Computed values

Ca2Au3Sn2 (C2/m), neutral Sn vacancy (11-fold site), 42-atom cell
functional: r²SCAN
mean radial shift ⟨Δr⟩ of the defect's first neighbours (negative if inward): -0.027 Å
largest displacement magnitude among host-lattice atoms: 0.263 Å

WAs2 (tungsten arsenide) (C2/m), (010) slab, film thickness 9.9 Å
functional: r2SCAN+SOC
work function φ: 4.86 eV

B2Ga2P3Sb (P1)
functional: HSE
computed width of the largest electronic gap close to EF: 1.174 eV
computed highest occupied to lowest unoccupied eigenvalue gap: 1.174 eV

Hf-Ir-Zn compound HfIr2Zn (Fm-3m), Li incorporated on the Zn sublattice (LiZn), 1 out of 8
functional: r2SCAN+SOC
remark: doubtful
mean density of states in a window of roughly ±0.4 eV centred on EF: 0.165 states/eV per atom

(10-10) hexagonal OZr surface (P-62m), film thickness 12.1 Å
functional: HSE
mean density of states in a window of roughly ±0.2 eV centred on EF: 0.342 states/eV per atom

MgCd2HgTe4 (magnesium cadmium mercury telluride) (Pm), neutral Te vacancy (VTe) (next to 1 Cd, 1 Hg and 2 Mg), 32-atom cell, μi = μi(pure element)
functional: MACE-MPA-0 (machine-learned potential)
energy of formation: 1.88 eV

CdMgSTe (I212121), Cl incorporated on the S sublattice (ClS), 1 out of 8
functional: mBEEF
remark: doubtful: it includes the strain energy of another functional's geometry
ΔE_sub: 0.75 eV

LiBaP (lithium barium phosphide) (P-6m2), neutral Li vacancy (VLi), supercell size: 54 atoms
functional: DD-PBE0
remark: doubtful
total spin moment ms of the cell: 1 Bohr magnetons

Ca4MgAg3 (P4/mmm)
functional: r2SCAN+D3(BJ)
mean density of states in a window of roughly ±0.4 eV centred on EF: 0.696 states/eV per atom

Ta2MoN3 (P-6m2), (11-20) surface, 4.4 Å film
functional: PET-OMat-S (machine-learned potential)
specific surface energy: 2.26 J/m2

Zn2TiO4 (zinc titanium oxide) (Fd-3m), neutral antisite Ti on the Zn sublattice (TiZn), supercell size: 28 atoms
functional: MS-B86bl
computed width of the largest electronic gap close to EF: 2.921 eV
computed highest occupied to lowest unoccupied eigenvalue gap: 0.000 eV
measured: undoped Zn2TiO4 (cubic inverse spinel, Fd-3m): optical gap = 3.56 eV (direct Tauc plot, phase assigned within multiphase powder, diffuse reflectance Tauc plot)

Hf2Zr2S5Te3 (Pm), sheet, 1 layer
functional: HSE06+D3(BJ)
remark: doubtful: it includes the strain energy of another functional's geometry
formation energy per atom: -1.37 eV atom⁻¹

MgNiSi (magnesium nickel silicide) (P4/nmm), Al incorporated on the Ni sublattice (AlNi), 1 out of 8
functional: r²SCAN
a-axis lattice constant: 3.850 Å
c-axis lattice parameter: 6.119 Å
average of the 4 shortest interatomic distances from the doping site: 2.472 Å
ΔV/V (per-atom volumes): 1.562 %

Sr2Au3Ga6 (P31m), neutral Au vacancy, 33-atom cell, from the pure elements
functional: r2SCAN+SOC
remark: doubtful: it includes the strain energy of another functional's geometry
energy of formation: 1.53 eV

Ta2NbP3 (R32)
functional: r²SCAN
a-axis lattice constant: 5.753 Å
c-axis lattice parameter: 9.960 Å
D_calc: 9.559 g/cm^3
avg. NN distance rNN: 2.535 Å
separation of the closest pair of atoms: 2.534 Å

HfZr2TiS8 (P1), Br substituting for S (site 8 of 8), 1 in 16
functional: rVV10
remark: doubtful: it relaxed to a cell whose proportions differ from the given one's by over 8%
ΔE_sub: 0.11 eV

MgSn4Te5 (magnesium tin telluride) (C2/m), Pb incorporated on the Sn sublattice (PbSn) (site 2 of 2), 1 out of 12
functional: N12
computed highest occupied to lowest unoccupied eigenvalue gap: 0.041 eV

BaMg2AgSi (I4mm), neutral Ag vacancy, 25-atom cell
functional: r2SCAN+SOC
mean density of states in a window of roughly ±0.4 eV centred on EF: 0.430 states/eV per atom

HfTiZn2 (Fm-3m), neutral Hf vacancy, 32-atom cell
functional: vdW-DF-cx
mean density of states in a window of roughly ±0.4 eV centred on EF: 0.811 states/eV per atom

Ti-V-Zn compound TiVZn4 (P4/mmm)
functional: GGA-PBEsol
bulk elastic modulus: 126 GPa

WRh5 (P-62m), neutral Rh vacancy (next to 9 Rh and 3 W), 36-atom cell, W-rich
functional: HSE
remark: doubtful: it includes the strain energy of another functional's geometry
energy of formation: 1.57 eV

Hf3TaMn4 (P4/mmm), (110) surface, 6.6 Å film
functional: GGA-PBEsol
computed band-gap energy: 0.00 eV

CGaNb2 MAX phase (P63/mmc), Pb incorporated on the Nb sublattice (PbNb), 1 out of 16
functional: r²SCAN
mean density of states in a window of roughly ±0.4 eV centred on EF: 0.418 states/eV per atom

YPd2Au8 (C2/m), (100) surface, 7.2 Å film
functional: WC
remark: doubtful: it includes the strain energy of another functional's geometry
specific surface energy: 1.57 J/m2

Mg-Zn-In compound Mg3ZnIn (C2/m), (110) slab, film thickness 8.1 Å
functional: GGA-PBEsol
work function φ: 3.54 eV

B2C8CuN8 (C2/m)
functional: HSE06+D3
mean atomic volume: 15.1 Å³ per atom

Ni3Ge (nickel germanide) (Pmmn), (100) slab, film thickness 8.1 Å
functional: HSE
remark: doubtful: it includes the strain energy of another functional's geometry
specific surface energy: 1.71 J/m2

Au-Cu-Sn compound Au6CuSn12 (R-3)
functional: GGA-PBEsol
remark: doubtful
mean density of states in a window of roughly ±0.4 eV centred on EF: 0.396 states/eV per atom

MgHfAs2 (magnesium hafnium arsenide) (R-3m), (10-10) slab, film thickness 6.6 Å
functional: r²SCAN
remark: doubtful: it includes the strain energy of another functional's geometry
specific surface energy: 1.25 J/m2

Y-Pd-Ga compound Y2Pd2Ga (P4/mbm), (100) slab, film thickness 11.2 Å
functional: HSE
work function φ: 3.13 eV

BeZnS2 (I-42d), Cu substituting for Zn, 1 in 8
functional: PBEsol+SOC
remark: doubtful
total spin moment ms of the cell: 0.903 Bohr magnetons

Ti-Nb-Mo compound TiNb5Mo6 (Immm)
functional: r²SCAN
a-axis lattice constant: 4.536 Å
b-axis lattice constant: 6.419 Å
c-axis lattice parameter: 13.61 Å
D_calc: 9.117 g/cm^3
avg. NN distance rNN: 2.771 Å
separation of the closest pair of atoms: 2.759 Å